DFT results

LAK on r2SCAN geometries run on amorphous indium gallium zinc oxide with an atomic ratio of In:Ga:Zn = 4:1:1, O atom (bonded to 3 In and 1 Ga; 3.86 Å from the defect) at an O vacancy holding one H (charge +1; as H on metal; the missing O was bonded to 4 In; nearest metals In at 2.0 Å, In at 2.3 Å, In at 2.6 Å, In at 2.6 Å and In at 3.5 Å) (remark: such values missed their lab check; a learned potential made the glass) finished: quadrupole coupling C_Q of ¹⁷O = -1.85 MHz
r²SCAN run on a-InGaZnO4 cooled at a rate of 3 × 10¹² K/s, O atom (bonded to 1 In and 2 Ga at 1.88 to 2.08 Å), quenched structure 8, no defects (remark: such values missed their lab check; a learned potential made the glass) finished: quadrupole coupling C_Q of ¹⁷O = 5.51 MHz, field-gradient asymmetry η = 0.20
r²SCAN run on amorphous indium gallium oxide with an atomic In:Ga ratio of 1:1, O atom (bonded to 2 In and 1 Ga at 1.87 to 2.09 Å), quenched structure 3, no defects (remark: such values missed their lab check; a learned potential made the glass) finished: quadrupole coupling C_Q of ¹⁷O = 3.12 MHz, field-gradient asymmetry η = 0.37
LAK on r2SCAN geometries run on amorphous indium zinc oxide with an atomic In:Zn ratio of 1:1, O atom (bonded to 3 In and 1 Zn; 3.14 Å from the defect) at interstitial H (charge -1; as a hydroxyl; nearest metals In at 2.6 Å, In at 2.6 Å, Zn at 2.7 Å, In at 2.7 Å and Zn at 2.7 Å) (remark: such values missed their lab check; a learned potential made the glass; the structure isn't a minimum in HSE06; it may ionize in a larger cell; metals trap two of the electrons, and in HSE06 such forms are almost never as stable as charge +1; includes a lasting rearrangement of the glass) finished: quadrupole coupling C_Q of ¹⁷O = 2.11 MHz
HSE06 on r2SCAN geometries run on amorphous In-Ga-Zn oxide (In:Ga:Zn = 2:1:1), O atom (bonded to 2 In, 1 Ga and 1 Zn at 1.86 to 2.50 Å), defect-free, quenched sample 7 (remark: such values missed their lab check; a learned potential made the glass; the sign means little, as η is near 1) finished: quadrupole coupling C_Q of ¹⁷O = -3.39 MHz
LAK on r2SCAN geometries run on amorphous indium gallium oxide with an atomic In:Ga ratio of 2:1, O atom (bonded to 2 In and 2 Ga; 3.67 Å from the defect) at an O vacancy holding two H (charge +2; as one H on metal and a hydroxyl; the missing O was bonded to 3 In and 1 Ga; nearest metals In at 2.1 Å, Ga at 2.1 Å, In at 2.4 Å, In at 2.6 Å and In at 3.3 Å) (remark: such values missed their lab check; a learned potential made the glass) finished: quadrupole coupling C_Q of ¹⁷O = -1.66 MHz
HSE06 on r2SCAN geometries run on amorphous gallium zinc oxide with an atomic Ga:Zn ratio of 1:2, O atom (bonded to 1 Ga and 2 Zn; 3.53 Å from the defect) at an O vacancy (charge 0; the missing O was bonded to 2 Ga and 2 Zn; nearest metals Ga at 1.6 Å, Ga at 1.7 Å, Zn at 2.6 Å, Zn at 2.8 Å and Zn at 3.3 Å) (remark: such values missed their lab check; a learned potential made the glass; includes a lasting rearrangement of the glass) finished: quadrupole coupling C_Q of ¹⁷O = 4.10 MHz
r²SCAN run on amorphous gallium zinc oxide with an atomic Ga:Zn ratio of 1:5, O atom (bonded to 1 Ga and 2 Zn; 1.59 Å from the defect) at interstitial H (charge -1; as a hydroxyl; nearest metals Zn at 2.2 Å, Ga at 2.3 Å, Zn at 2.5 Å, Zn at 2.6 Å and Zn at 2.7 Å) (remark: such values missed their lab check; a learned potential made the glass; metals trap two of the electrons, and in HSE06 such forms are almost never as stable as charge +1; includes a lasting rearrangement of the glass) finished: quadrupole coupling C_Q of ¹⁷O = 4.32 MHz, field-gradient asymmetry η = 0.58
HSE06 on r2SCAN geometries run on amorphous indium gallium zinc oxide with an atomic ratio of In:Ga:Zn = 2:1:2, O atom (bonded to 1 In and 3 Zn; 3.73 Å from the defect) at interstitial H (charge -1; as H on metal; nearest metals In at 1.9 Å, In at 2.0 Å, Zn at 3.1 Å, Zn at 3.2 Å and In at 3.3 Å) (remark: such values missed their lab check; a learned potential made the glass; the structure isn't a minimum in HSE06; usually not the lowest form at this charge) finished: quadrupole coupling C_Q of ¹⁷O = -3.28 MHz
LAK on r2SCAN geometries run on amorphous indium gallium zinc oxide with an atomic ratio of In:Ga:Zn = 10:1:1, O atom (bonded to 3 In and 1 Zn; 3.10 Å from the defect) at an O vacancy holding one H (charge -1; as H on metal; the missing O was bonded to 3 In; nearest metals Ga at 1.6 Å, In at 2.1 Å, In at 2.1 Å, In at 2.2 Å and In at 3.9 Å) (remark: such values missed their lab check; a learned potential made the glass; it may ionize in a larger cell; metals trap two of the electrons, and in HSE06 such forms are almost never as stable as charge +1) finished: quadrupole coupling C_Q of ¹⁷O = 2.15 MHz
LAK on r2SCAN geometries run on amorphous In-Ga-Zn oxide (In:Ga:Zn = 1:2:1), O atom (bonded to 1 In and 2 Ga; 4.00 Å from the defect) at an O vacancy holding one H (charge +1; as H on metal; the missing O was bonded to 2 In and 1 Ga; nearest metals In at 2.0 Å, In at 2.1 Å, Ga at 3.0 Å, In at 3.3 Å and Zn at 3.3 Å) (remark: such values missed their lab check; a learned potential made the glass) finished: quadrupole coupling C_Q of ¹⁷O = 5.54 MHz
HSE06 on r2SCAN geometries run on amorphous indium gallium zinc oxide with an atomic ratio of In:Ga:Zn = 2:2:1, O atom (bonded to 1 In and 2 Ga; 3.32 Å from the defect) at interstitial H (charge +1; as a hydroxyl; nearest metals In at 2.4 Å, In at 2.6 Å, Ga at 2.7 Å, In at 3.1 Å and In at 3.3 Å) (remark: such values missed their lab check; a learned potential made the glass; includes a lasting rearrangement of the glass) finished: quadrupole coupling C_Q of ¹⁷O = 4.16 MHz
HSE06 on r2SCAN geometries run on amorphous indium gallium oxide with an atomic In:Ga ratio of 1:2, O atom (bonded to 1 In and 2 Ga; 2.85 Å from the defect) at interstitial H (charge -1; as H on metal; nearest metals In at 1.8 Å, Ga at 2.1 Å, Ga at 3.1 Å, Ga at 3.4 Å and Ga at 3.7 Å) (remark: such values missed their lab check; a learned potential made the glass; usually not the lowest form at this charge) finished: quadrupole coupling C_Q of ¹⁷O = 6.49 MHz
HSE06 on r2SCAN geometries run on In2O3 (amorphous), O atom (bonded to 4 In; 3.88 Å from the defect) at an O vacancy (charge +2; the missing O was bonded to 3 In; nearest metals In at 2.4 Å, In at 2.6 Å, In at 2.8 Å, In at 3.8 Å and In at 3.9 Å) (remark: such values missed their lab check; a learned potential made the glass) finished: quadrupole coupling C_Q of ¹⁷O = 2.40 MHz
HSE06 on r2SCAN geometries run on amorphous gallium zinc oxide with an atomic Ga:Zn ratio of 1:1, O atom (bonded to 1 Ga and 2 Zn at 1.85 to 1.97 Å), quenched structure 2, no defects (remark: such values missed their lab check; a learned potential made the glass) finished: quadrupole coupling C_Q of ¹⁷O = 5.95 MHz
HSE06 on r2SCAN geometries run on Ga2O3 (amorphous), O atom (bonded to 3 Ga; 3.75 Å from the defect) at an O vacancy holding one H (charge -1; as H on metal; the missing O was bonded to 3 Ga; nearest metals Ga at 1.7 Å, Ga at 1.9 Å, Ga at 2.2 Å, Ga at 2.7 Å and Ga at 3.2 Å) (remark: such values missed their lab check; a learned potential made the glass; metals trap two of the electrons, and in HSE06 such forms are almost never as stable as charge +1) finished: quadrupole coupling C_Q of ¹⁷O = 3.54 MHz
r²SCAN run on amorphous indium gallium zinc oxide with an atomic ratio of In:Ga:Zn = 1:3:2, O atom (neighbours Ga at 1.85 Å (which has 4 O), Zn at 2.05 Å (5 O), In at 2.19 Å (4 O), In at 2.39 Å (6 O); 2.62 Å from the defect) at interstitial H (charge -1; as H on metal; nearest metals In at 1.8 Å, Zn at 2.0 Å, In at 2.8 Å, Ga at 2.9 Å and Zn at 3.2 Å) (remark: such values missed their lab check; a learned potential made the glass; usually not the lowest form at this charge) finished: quadrupole coupling C_Q of ¹⁷O = -2.92 MHz, field-gradient asymmetry η = 0.34
HSE06 on r2SCAN geometries run on amorphous In-Zn oxide (In:Zn = 1:5), O atom (bonded to 1 In and 3 Zn; 3.78 Å from the defect) at an O vacancy holding one H (charge +1; as H on metal; the missing O was bonded to 4 Zn; nearest metals Zn at 2.0 Å, Zn at 2.1 Å, Zn at 2.2 Å, Zn at 2.6 Å and Zn at 3.6 Å) (remark: such values missed their lab check; a learned potential made the glass; includes a lasting rearrangement of the glass) finished: quadrupole coupling C_Q of ¹⁷O = -2.44 MHz
HSE06 on r2SCAN geometries run on amorphous indium gallium zinc oxide with an atomic ratio of In:Ga:Zn = 3:1:1, O atom (bonded to 3 In and 1 Zn; to 4 In without the defect; 3.69 Å from the defect) at interstitial H (charge -1; as a hydroxyl; nearest metals In at 2.7 Å, In at 2.8 Å, In at 2.9 Å, Ga at 2.9 Å and Zn at 3.1 Å) (remark: such values missed their lab check; a learned potential made the glass; it may ionize in a larger cell; metals trap two of the electrons, and in HSE06 such forms are almost never as stable as charge +1; includes a lasting rearrangement of the glass) finished: quadrupole coupling C_Q of ¹⁷O = -2.22 MHz
r²SCAN run on amorphous indium gallium zinc oxide with an atomic ratio of In:Ga:Zn = 1:1:4, O atom (bonded to 4 Zn; 4.00 Å from the defect) at interstitial H (charge -1; as a hydroxyl; nearest metals Zn at 2.5 Å, In at 2.5 Å, Zn at 2.6 Å, Zn at 2.6 Å and In at 2.7 Å) (remark: such values missed their lab check; a learned potential made the glass; it may ionize in a larger cell; metals trap two of the electrons, and in HSE06 such forms are almost never as stable as charge +1; includes a lasting rearrangement of the glass; the sign means little, as η is near 1) finished: quadrupole coupling C_Q of ¹⁷O = -2.32 MHz, field-gradient asymmetry η = 0.94
HSE06 on r2SCAN geometries run on amorphous indium gallium zinc oxide with an atomic ratio of In:Ga:Zn = 4:2:3, O atom (bonded to 2 In, 1 Ga and 1 Zn; 3.99 Å from the defect) at interstitial H (charge +1; as a hydroxyl; nearest metals Zn at 2.5 Å, In at 2.6 Å, Ga at 2.6 Å, In at 3.3 Å and Ga at 3.4 Å) (remark: such values missed their lab check; a learned potential made the glass; includes a lasting rearrangement of the glass) finished: quadrupole coupling C_Q of ¹⁷O = 2.90 MHz
r²SCAN run on amorphous indium gallium zinc oxide with an atomic ratio of In:Ga:Zn = 1:4:1, O atom (bonded to 1 In and 3 Ga; to 1 In and 2 Ga without the defect; 2.91 Å from the defect) at an O vacancy holding two H (charge 0; as two H on metals; the missing O was bonded to 3 Ga; nearest metals Ga at 1.8 Å, Ga at 2.0 Å, Ga at 2.4 Å, Ga at 2.8 Å and Zn at 3.2 Å) (remark: such values missed their lab check; a learned potential made the glass) finished: quadrupole coupling C_Q of ¹⁷O = 5.04 MHz, field-gradient asymmetry η = 0.24
LAK on r2SCAN geometries run on amorphous indium gallium zinc oxide with an atomic ratio of In:Ga:Zn = 1:3:6, O atom (bonded to 2 Ga and 1 Zn; 2.51 Å from the defect) at an O vacancy (charge +2; the missing O was bonded to 1 Ga and 3 Zn; nearest metals Zn at 2.0 Å, Zn at 2.5 Å, Zn at 2.7 Å, Ga at 2.8 Å and Ga at 3.1 Å) (remark: such values missed their lab check; a learned potential made the glass; includes a lasting rearrangement of the glass) finished: quadrupole coupling C_Q of ¹⁷O = 5.55 MHz
r²SCAN run on amorphous indium gallium zinc oxide with an atomic ratio of In:Ga:Zn = 1:1:2, O atom (bonded to 1 In, 1 Ga and 1 Zn at 1.82 to 2.11 Å), quenched structure 4, no defects (remark: such values missed their lab check; a learned potential made the glass) finished: quadrupole coupling C_Q of ¹⁷O = 5.03 MHz, field-gradient asymmetry η = 0.26